amorphous HfO2 with 6.7 OH/nm², reaction O-H* + Ru(tmm)(CO)3 → O-Ru(CO)3(tmm·H)* (Ru(tmm)(CO)3 = tricarbonyl(trimethylenemethane)ruthenium), at a gas pressure of 10 Pa, in a 1.19 nm² simulation cell; transition-state theory on ωB97M-V//r2SCAN+rVV10 (remark: r2SCAN+rVV10 missed its lab check on sticking probabilities; one patch of a glass that a learned potential made; the product can fall back, so it assumes a further step that takes 1 s); log10 of the net rate per site in s⁻¹ at 150 °C, ignoring competing reactions: -8.9; log10 of the net rate per site in s⁻¹ at 250 °C, ignoring competing reactions: -8.9; log10 of the net rate per site in s⁻¹ at 350 °C, ignoring competing reactions: -9.8; log10 of the net rate per site in s⁻¹ at 450 °C, ignoring competing reactions: -10.4
free-standing (111) slab of polar orthorhombic (Pca21) ZrO2 with 5 cation layers, [001] polar axis, 1×2 in-plane supercell, 1 extra O²⁻ on the positive surface and 1 missing from the negative surface per 92 Å²; r2SCAN on r2SCAN+rVV10 geometries (remark: not checked against measurements); surface energy σ (mean of both faces): 1.28 J m-2; ΔE_tot w.r.t. the bulk P21/c phase: 415.8 meV per cation; energy of the parent bulk crystal relative to the bulk monoclinic (P21/c) phase: 50.0 meV per cation; formation energy per surface charge pair, referenced to the bare film (negative values are favorable): -0.772 eV; vacuum level on the side the polarization points toward minus that on the opposite side: 0.29 eV
gaseous ReO3, name: rhenium trioxide; binary-encounter-Bethe (BEB) theory on Hartree-Fock orbitals with an ωB97M-V threshold (remark: not checked against measurements; its ionization threshold is unsure; Hartree-Fock's electronic state may differ from DFT's); total electron-impact ionization cross section at 12 eV: 0.0274 Å²; total electron-impact ionization cross section at 15 eV: 0.235 Å²; total electron-impact ionization cross section at 20 eV: 1.39 Å²; total electron-impact ionization cross section at 30 eV: 3.73 Å²; total electron-impact ionization cross section at 50 eV: 6.05 Å²; total electron-impact ionization cross section at 70 eV: 6.91 Å²
atomic H adsorbed on Si(100)-(2×1), with one Br on each dimer atom, coverage 0.85 per nm²; ωB97M-V//r2SCAN+rVV10 (remark: not checked against measurements; a bond of the surface opens); E_ads (negative for stable adsorption): -1.20 eV; adsorption energy relative to ½ H2: 1.15 eV
a-InGaZnO4 at a low density of 5.53 g/cm³, O atom (bonded to 1 In, 1 Ga and 1 Zn; to 2 In, 1 Ga and 1 Zn without the defect; 2.19 Å from the defect) at an O vacancy holding one H (charge +1; as H on metal; the missing O was bonded to 2 In and 1 Ga; nearest metals In at 2.1 Å, In at 2.2 Å, Ga at 2.9 Å, Zn at 3.8 Å and Zn at 4.1 Å); DFT-r2SCAN (remark: not checked against measurements; a learned potential made the glass; without the cell's charged background, about 0.2 eV higher per unit of positive charge; with the core hole its sign may differ); initial-state contribution to the O 1s binding energy shift from the average over O atoms in the defect-free film: -0.06 eV; initial-state O 1s core-level shift (CLS) from the same atom's binding energy in the pristine structure: -0.03 eV
NiAl film grown by thermal ALD from sequential Ni(CH2CHCH2)2 and Al(C2H5)3 exposures, in that order, on Al/Ni-terminated NiAl(110), doses: 10 Pa for 2 s then 100 Pa for 10 s, with 5 s purges; a mean-field microkinetic model on rev-vdW-DF2 (worse than guessing on published processes) (remark: this model missed its lab check; growth from the precursor alone may be false; the model has no sink for the precursor's carbon, so any that stays limits growth; unlimited, CVD-like growth from an endless supply of gas, off the film's composition, with solid C favoured; the precursor alone deposits more if its residues can form a compound); net number of Al atoms deposited per unit area per cycle at 300 °C: 1.2 atoms/nm²; net number of Ni atoms deposited per unit area per cycle at 300 °C: 0.80 atoms/nm²
an adatom of Ti on free-standing monolayer 1T-SnSe2; DFT-HSE06 (remark: depends on the cell's size; the same atoms are lower as another defect; not checked against measurements); binding energy of the free neutral atom to the sheet (positive if bound): 4.80 eV
F⁻-promoted Ge–Si bond hydrolysis of the SiGe cluster model Ge(SiH3)(OH)2-SiH3 in water, 3 additional explicit water molecules, 1 M etchant, associative mechanism; ωB97M-V/C-PCM//B3LYP-D4 (remark: this method missed its lab check; in ωB97M-V/SMD it lies below a neighboring minimum, so is no barrier from that side); free energy at 25 °C of the third activated complex (2 hydrogen transfers) with the separated reactants taken as zero: 116.0 kJ mol⁻¹
non-crystalline In–Ga–Zn oxide with [In]:[Ga]:[Zn] = 4:1:1, Ga atom (bonded to 5 O; 3.21 Å from the defect) at an O vacancy holding one H (charge +1; as H on metal; the missing O was bonded to 2 In and 2 Ga; nearest metals Ga at 1.8 Å, Ga at 2.0 Å, In at 2.3 Å, In at 2.4 Å and Ga at 3.4 Å); HSE06 on r2SCAN geometries (remark: such values missed their lab check; a learned potential made the glass); ⁷¹Ga C_Q: 26.5 MHz
individual Ge adatom on monolayer graphene; r2SCAN+rVV10; d_min(adatom–C) at the saddle point of the lowest-energy hopping path: 2.50 Å; height h at the TS of the most favorable hop, above the top atom of the clean surface: 2.52 Å; net atomic charge from Bader analysis at the saddle of the easiest hop: 0.14 e; absolute Hirshfeld spin moment of the adatom at the saddle point of the easiest hop: 1.45 Bohr magnetons
YCo2B2 (space group I4/mmm, #139), r2SCAN-relaxed structure; r2SCAN + spin-orbit coupling + Boltzmann transport with a constant mean free path (remark: the same calculation in r2SCAN missed its lab check); low-field Hall coefficient R0 for H ∥ a at T = 295 K: 1.88 ×10⁻¹⁰ m³/C; normal Hall coefficient at 295 K in a weak magnetic field parallel to c (negative for n-type conduction): 2.85 ×10⁻¹⁰ m³/C; low-field ordinary Hall constant at 295 K, averaged over field directions (positive if hole-like): 2.20 ×10⁻¹⁰ m³/C
outward C diffusion at Rh(100), absorbed C (up to 2.15 Å deep) to adsorbed, each in its lowest-energy site, 1.7 atoms/nm²; RPBE on rescaled rev-vdW-DF2 geometries; zero-point-exclusive overall barrier height: 0.53 eV
dissociative ionization of gaseous Te(CF3) by electron impact yielding Te⁺ + CF3 + 2 e⁻; ωB97M-V//ωB97X-D3(BJ) (remark: not checked against measurements); thermodynamic threshold (T = 0 K): 11.20 eV
a single Ru adatom on Ru(0001) with Ni in a quarter of its top layer; transition-state theory on PBEsol with r2SCAN+rVV10's prefactor (remark: not checked against measurements; the added element's arrangement is assumed); Γ_hop per path in the easiest direction at 25 °C: 0.0011 s⁻¹; Γ_hop per path in the easiest direction at 100 °C: 1.6 s⁻¹; Γ_hop per path in the easiest direction at 250 °C: 6200 s⁻¹; Γ_hop per path in the easiest direction at 400 °C: 610000 s⁻¹
reaction of Pt(CH3)2(CO)2 with HCl to form Pt(CH3)Cl(CO)2 and CH4 in the gas phase; transition-state theory with Eckart tunneling on PBE0-D3(BJ)//ωB97X-D3(BJ) (remark: the same calculation in ωB97M-V missed its lab check on rates); log₁₀ of the rate coefficient in cm³ molecule⁻¹ s⁻¹ at 100 °C in the high-pressure limit: -24.0; log₁₀ of the rate coefficient in cm³ molecule⁻¹ s⁻¹ at 200 °C in the high-pressure limit: -21.7; log₁₀ of the rate coefficient in cm³ molecule⁻¹ s⁻¹ at 300 °C in the high-pressure limit: -20.2; log₁₀ of the rate coefficient in cm³ molecule⁻¹ s⁻¹ at 400 °C in the high-pressure limit: -19.1
stack of monoclinic HfO2(001) between TaN(001) electrodes, int. 2; DFT-HSE06 (remark: one small model of the interface; this method failed its lab check); metal/oxide electron barrier height: 0.71 eV
Co_Si at the Σ3 (112)[1-10] STGB in fluorite-structured CoSi2, Γ = 1/1.04 nm⁻² (antisite atoms); RPBE (remark: not checked against measurements); min E_seg vs. substitutional solute in bulk CoSi2 (E_seg < 0: segregation favored): -0.80 eV
alpha-quartz SiO2 (space group P3221), N on O's site next to interstitial Cu, charge -1, spin 1/2, about C1 symmetry, nucleus: Si with 4 O at 1.65 to 1.74 Å and 1 Cu at 2.31 Å, 2.31 Å from the atom with the most spin; DD-PBE0 on HSE06 geometries (remark: this charge is never the stable one); Voronoi atomic spin population ρ: 0.268 electrons
polar orthorhombic (Pca21) ZrO2 with Sr on 6.25% of the cation sites and compensating vacancies on 3.12% of the O sites, stress-free, one quasi-random Zr30Sr2O62 cell, uniform polarization reversal with oxygen crossing the cation planes, through Pbcm; DFT-r2SCAN (remark: not checked against measurements); polarization switching barrier: 126.9 meV per formula unit; energy of the polarization-reversed state with respect to the starting state, for a fixed dopant arrangement: 0.1 meV per formula unit; half the switched polarization along c: 63.5 μC/cm2
Al-doped antipolar o-Hf0.5Zr0.5O2 (Pbca), Al on 6.25% of cation sites, 1.56% compensating and 3.12% uncompensated V_O as fractions of O sites, zero stress, one Hf15Zr15Al2O61 special quasirandom structure (SQS); HSE06 on r2SCAN+rVV10 geometries (remark: not checked against measurements); calculated E_gap (counting any defect levels): 2.13 eV
non-crystalline In–Ga–Zn oxide with [In]:[Ga]:[Zn] = 1:3:6, Zn atom (neighbours O at 1.85, 1.89 and 1.95 Å; nearest metal Zn at 2.57 Å; 2.62 Å from the defect) at an O vacancy (charge +2; the missing O was bonded to 1 Ga and 3 Zn; nearest metals Zn at 2.1 Å, Ga at 2.3 Å, Zn at 2.5 Å, Zn at 2.6 Å and Zn at 3.1 Å); HSE06 on r2SCAN geometries (remark: such values missed their lab check; a learned potential made the glass; includes a lasting rearrangement of the glass); C_Q(⁶⁷Zn): 48.9 MHz; asymmetry ηQ of the quadrupole coupling tensor: 0.54
gas-phase ion-pair formation e⁻ + SiMe(NMe2)3 → SiMe(NMe2)2⁺ + NMe2⁻ + e⁻; r2SCAN-D4//ωB97X-D3(BJ) (remark: not checked against measurements); thermodynamic threshold (T = 0 K): 8.61 eV
formation of CoH(tmeda)Cl and SiH3SiH2Cl from Co(tmeda)Cl2 and Si2H6 by gas-phase ligand exchange, tmeda: tetramethylethylenediamine; ωB97X-D3(BJ); first reactant's reacting Co–Cl bond length: 2.21 Å; MBO(Co–Cl) for the reacting bond in the first reactant: 0.85; Hirshfeld charge of Co in the first reactant: 0.26 e; length of the reacting Si–H bond in the second reactant: 1.49 Å; MBO of the reacting Si–H bond in reactant 2: 0.95; Hirshfeld partial charge on Si at the reaction site of the second reactant: 0.2 e
LaSi2 (space group I41/amd), Si vacancy; RPBE (remark: the same calculation in r2SCAN missed its lab check on diffusion in compounds); activation energy for migration within the ab plane: 0.42 eV; sum of defect formation energy and basal-plane migration barrier, stoichiometric crystal at 300 °C: 1.14 eV; activation energy for migration along [001]: 0.48 eV; activation energy for diffusion along c (formation + migration), stoichiometric crystal at 300 °C: 1.20 eV
overlayer of Al2O3 on (001)-oriented In0.5Ga0.5As terminated by cations, As vacancy (charge +1; 1.9 Å into the In0.5Ga0.5As from the interface; nearest its centre are In at 2.3 Å, Ga at 2.6 Å and In at 3.1 Å) in a stack; PBEsol on HSE06 geometries (remark: atoms' shifts narrowly missed their lab check; one small model of the interface; the alloy is an ordered stand-in); initial-state O 1s binding energy shift due to the defect, for a single atom 3.5 Å from the defect centre: -0.21 eV; initial-state As 3d binding energy shift due to the defect, for a single atom 3.8 Å from the defect centre: -0.43 eV; initial-state As 3d binding energy shift due to the defect, for a single atom 4.0 Å from the defect centre: 0.04 eV; initial-state As 3d binding energy shift due to the defect, for a single atom 4.1 Å from the defect centre: 0.22 eV; defect-induced As 3d BE shift without final-state effects (mean of 2 atoms 4.2 Å from the defect center): 0.21 eV; initial-state O 1s binding energy shift due to the defect, for a single atom 4.2 Å from the defect centre: -0.23 eV
gaseous BCl2(NH2)⁻, doublet, anion of: aminodichloroborane; ωB97X-D3(BJ) (remark: the ion is at best metastable); zero-point vibrational energy: 0.855 eV; min. harmonic vib. freq.: 197 cm-1; highest vibrational frequency in the harmonic approximation: 3655 cm-1
indium-doped wurtzite AlN (33.3% of cation sites), no applied stress, one quasirandom Al32In16N48 supercell, lowest-energy route found for polarity inversion of 48 f.u., path unconstrained; DFT-PBEsol (remark: not checked against measurements); polarization switching barrier: 93.3 meV per formula unit
tetragonal (P42/nmc) HfO2 with N on 1.56% of the anion sites and F on 1.56% of the anion sites, unstrained Hf32O62NF supercell; DFT (LDA) (remark: not checked against measurements); pseudocubic lattice parameter, shortest axis: 5.009 Å; intermediate pseudocubic lattice parameter: 5.009 Å; longest pseudocubic lattice constant: 5.105 Å
wurtzite GaN (space group P63mc), vacancy of Ga next to interstitial H, charge +1, spin 3/2, about Cs symmetry, nucleus: Ga with 4 N at 1.93 to 1.95 Å, 1.94 Å from the atom with the most spin, mean of 2 alike; PBEsol on HSE06 geometries (remark: a state with opposed spins is lower; the ground state is unsure); ⁶⁹Ga nuclear quadrupole coupling eQV_zz/h: 10.7 MHz; Voronoi atomic spin population ρ: -0.001 electrons
antimony-doped wurtzite AlN (33.3% of cation sites), zero stress, one Al32Sb16N48 special quasirandom structure (SQS); DFT-r2SCAN (remark: the gap is narrow, which makes responses unsure); c-axis longitudinal speed of sound under open-circuit conditions: 7.33 km/s
IrAl (space group Pm-3m, #221), O diffusing interstitially; PBEsol + harmonic transition-state theory on rescaled r2SCAN geometries and vibrations (remark: not checked against measurements; the real crystal is probably full of vacancies, unlike this ideal one; most of the impurity would be trapped at vacancies, so a measured diffusivity would be lower); log10 of the diffusion coefficient in m²/s at 100 °C: -10.6; log10 of the diffusion coefficient in m²/s at 400 °C: -8.9; log10 of the diffusion coefficient in m²/s at 800 °C: -8.1; activation energy for diffusion from the Arrhenius slope at 400 °C: 0.27 eV; log10 D0 (D0 in m²/s, T = 400 °C): -6.9
dihafnium silicide (Hf2Si) (space group I4/mcm, #140), Si_Hf-V_Hf pair; DFT-PBEsol (remark: the same calculation in r2SCAN missed its lab check on diffusion in compounds; a lower path may exist); activation energy for migration within the ab plane: 2.55 eV; sum of defect formation energy and basal-plane migration barrier, stoichiometric crystal at 300 °C: 8.44 eV